Computed values

r2SCAN+rVV10 with HSE06 band edges run on strontium zinc oxide (001) [Pnma]/niobium pentoxide (100) [C2/c] heterointerface finished: valence band discontinuity ΔEv (positive if higher in the film) = 0.22 eV, conduction band discontinuity ΔEc (positive if higher in the film) = -0.03 eV
r2SCAN+rVV10 with HSE06 band edges run on germanium monosulfide (100) [Pnma]/barium aluminate (0001) [P6322] heterointerface finished: valence band discontinuity ΔEv (positive if higher in the film) = 3.71 eV, conduction band discontinuity ΔEc (positive if higher in the film) = -0.23 eV
r2SCAN+rVV10 with dielectric-dependent hybrid r2SCAN band edges run on SiGe(110) [F-43m]/Ga2AsP(112) [P-4m2] [zincblende (110)] heterointerface, coincidence cell 2 (remark: not checked against measurements) finished: valence band discontinuity ΔEv (positive if higher in the film) = 0.55 eV, conduction band discontinuity ΔEc (positive if higher in the film) = -0.28 eV
r2SCAN+rVV10 with HSE06 band edges run on barium titanate (100) [P4mm]/calcium sulfide (100) [Fm-3m] heterointerface finished: valence band discontinuity ΔEv (positive if higher in the film) = -1.70 eV, conduction band discontinuity ΔEc (positive if higher in the film) = -1.82 eV